1. AlB4P3As2 (space group R3m), at 6 GPa: revPBE0 cell volume per atom 13.6 Å^3/atom
2. Fe1 Ga5 Hf1 (space group P4/mmm, tetragonal), uniaxial strain ∥ [100]: -3.6%: DFT-r2SCAN theoretical band gap Eg 0.00 eV
3. BaTe (space group P63/mmc): DFT-PBEsol bulk modulus B 31 GPa [measured: BaTe (Fm-3m): bulk modulus 29.4 GPa (high-pressure x-ray diffraction)]
4. ordered In0.75Ga0.25Sb (space group I-42m, tetragonal): DFT-HSE06 theoretical lowest direct band-gap energy E_dir 0.302 eV
5. La2 Mg1 Y1 (space group P4mm, tetragonal), (001) biaxial strain, ε = +1.6%: MACE-MPA-0 (machine-learned potential) cell volume per atom 32.9 Å^3/atom
6. Bi1 Sb1 Ti2 Zr2 (space group I4mm, tetragonal): DFT (LDA) N(E) within ~0.2 eV of EF 0.628 states/eV per atom
7. Br1 Cl1 F4 Hf1 K2 (space group Cm, monoclinic), pressurized to 3 GPa: DFT-r2SCAN min. optical phonon freq. at Γ (imag. as negative) 37.59 cm⁻¹, relative permittivity εr (electronic contribution, averaged over directions) 2.547, long-wavelength refractive index n∞ averaged over polarisation directions 1.596
8. Al1 Ga4 Ni6 Tl1 (space group I4/mmm, tetragonal): vdW-DF2 (remark: doubtful: it includes the strain energy of another functional's geometry) formation energy 0.09 eV per atom
9. Pt5 Rh1 (space group C2/m, monoclinic), uniaxial strain ∥ [100]: +2.4%: DFT-HSE06 cell volume per atom 14.9 Å^3/atom
10. Al1 Co1 Si1 (space group P21/m, monoclinic), pressurized to 6 GPa: DFT-r2SCAN cell volume per atom 12.9 Å^3/atom
11. Ir1 N2 Pb2 Rh1 (space group Pmmm, orthorhombic): DFT-r2SCAN N(E) within ~0.2 eV of EF 0.342 states/eV per atom
12. Ir2In3 (space group P-3m1): MACE-MPA-0 (machine-learned potential) Voigt–Reuss–Hill shear modulus 47.22 GPa, VRH Young's modulus 125.1 GPa, elastic tensor component C11 172.6 GPa, elastic tensor component C12 89.10 GPa, elastic tensor component C13 83.44 GPa, elastic tensor component C33 217.3 GPa